Crystal	Space group	Method	E(VB) − E(VB−1) in the spin channel of the valence-band maximum [eV]
TlV(SeO4)2	C2/m	r2SCAN meta-GGA	0.14
KFe(SeO4)2	R-3	r2SCAN+U	0.00
Na₃Mg₂NpSe₆	C2/m	r2SCAN meta-GGA	0.01
CmHPo	P6̄m2	r2SCAN meta-GGA	0.00
Co(VO)₂(PO₄)₂	P2₁/c	r2SCAN+U	0.00
Li₃TcO₄	Pmmn	r2SCAN meta-GGA	0.00
ZnFeGaO₄	Imma	r2SCAN+U	0.12
Na₃Cr₃TiS₈	R3̄m	r2SCAN meta-GGA	0.00